DFT results

r2SCAN+rVV10 predicts that a film of HfC (100) (Fm-3m) on IrO2 (110) (P4_2/mnm) has a work of separation of 2.57 J/m², a shortest distance across of 1.48 Å and a contact potential of -1.91 eV. r2SCAN+rVV10 gives a film of CsICl2 (01-12) (R-3m) on BaTiO3 (010) (Amm2) a work of separation of 0.509 J/m², a shortest distance across of 2.04 Å and an interface dipole of 0.110 eV. r2SCAN+rVV10 gives the Ir (001)/orthorhombic perovskite-type LaScO3 (100) interface (remark: this method failed a lab check: a work of adhesion's change between two substrates) a work of separation of 2.14 J/m², a work of adhesion (at most twice the metal's surface energy) of 2.14 J/m² and a contact angle of 113 degrees. r2SCAN+rVV10 gives a film of RbBr (100) (Fm-3m) on BaS3 (100) (P-42_1m), lattice match 2 a work of separation of 0.260 J/m², a shortest distance across of 3.24 Å and an interface dipole of -0.917 eV. r2SCAN+rVV10 gives a film of LaS (100) (Fm-3m) on NbIr (101) (P4/mmm) a work of separation of 1.91 J/m², a shortest distance across of 2.76 Å and a contact potential of -2.33 eV. r2SCAN+rVV10 predicts that a film of TiTe2 (0001) (P-3m1) on KCl (100) (Fm-3m) (remark: this method failed a lab check: work of separation) has a work of separation of 0.227 J/m². r2SCAN+rVV10 predicts that P63/m Nb3Se4(10-10) on P42/mnm MgSb2O6(001) (remark: this method failed a lab check: work of separation) has a work of separation of 2.26 J/m². r2SCAN+rVV10 gives Fm-3m YSb(100) on P63/mmc K3Sb(0001) (remark: this method failed a lab check: work of separation) a work of separation of 0.332 J/m². r2SCAN+rVV10 predicts that a film of TaAs (103) (I4_1md) on CdF2 (111) (Fm-3m) (remark: this method failed a lab check: work of separation) has a work of separation of 0.955 J/m². r2SCAN+rVV10 gives Pnma NaMgF3(010) on P4/nmm WO3(001) a work of separation of 0.395 J/m², a shortest distance across of 2.11 Å and an interface dipole of 0.424 eV. r2SCAN+rVV10 predicts that a film of LuMg (110) (Pm-3m) on AlN (11-20) (P6_3mc) (remark: this method failed a lab check: work of separation) has a work of separation of 2.12 J/m². r2SCAN+rVV10 predicts that P-421m BaS3(001) on C2/c GdNbO4(110) has a work of separation of 0.599 J/m², a shortest distance across of 2.57 Å and an interface dipole of 1.84 eV.